[r²SCAN] Hf-Ru-Ni-Al compound HfRuNiAl in F-43m, #216: density ρ = 10.41 g cm⁻³, mean NN distance = 2.664 angstrom, a-axis length = 6.153 angstrom, mean distance d_avg of the 8 nearest atoms from the Ni site = 2.664 angstrom
[r²SCAN] ruthenium(IV) sulfide in P42/mnm, #136: density ρ = 5.274 g cm⁻³, mean NN distance = 2.321 angstrom, a-axis length = 5.341 angstrom, lattice parameter c = 3.646 angstrom, mean distance d_avg of the 3 nearest atoms from the S site = 2.329 angstrom [observed: RuS2 (laurite, pyrite type, Pa-3): density = 6 g/cm³]
[r²SCAN] rock salt zirconium(III) nitride, -1.2% [001] uniaxial strain: density ρ = 7.304 g cm⁻³, mean NN distance = 2.265 angstrom, shortest bond length from Zr to its first coordination sphere = 2.265 angstrom, longest Zr–neighbour distance in the first coordination sphere = 2.298 angstrom, mean transverse normal strain = 0.211 % [observed: unstrained ZrN (NaCl type, Fm-3m): density = 7.349 g/cm³ (X-ray density)]
[PBEsol] PrYO2 in R-3m: density ρ = 5.715 g cm⁻³, mean NN distance = 2.215 angstrom, a-axis length = 3.701 angstrom, lattice parameter c = 19.24 angstrom, mean distance d_avg of the 6 nearest atoms from the Pr site = 2.379 angstrom